DFT results

zirconium silicate [I41/amd, No. 141], phosphorus-for-silicon substitution, charge state -1, Cs symmetry; HSE06 at r²SCAN's lattice; mean distance from P to 3 O neighbours (for the defect's P): 1.577 Å